According to r2SCAN ΔSCF on r2SCAN+rVV10 geometries, a C atom (bonded to 2 H, C and Si) of intact adsorbed Si(nPr)(OMe)3 on dried a-SiO₂ slab with a free OH coverage of 1.4 nm⁻² and strained Si exposed at the surface (coverage = 0.69/nm2) (remark: not checked against measurements; one small patch, and a learned potential made the glass; the surface is metastable, as it has a lower form) has a core-level C 1s binding-energy shift (relative to C bonded to 2 H, C and Si in gaseous Si(nPr)(OMe)3) of 0.92 eV, an initial-state part of the C 1s shift (relative to C bonded to 2 H, C and Si in gaseous Si(nPr)(OMe)3) of 1.58 eV and a final-state (screening) part of the C 1s shift (relative to C bonded to 2 H, C and Si in gaseous Si(nPr)(OMe)3) of -0.66 eV.